[r2SCAN meta-GGA] Rb4CoO2F3 in No. 4: total magnetic moment per atom = 0.00 μ_B/atom